First-principles data

## K10Co4O9 [P1]
HSE06, on the structure from r2SCAN+U, of the electrons alone, at long wavelengths results
Δn: 0.068
n: 1.717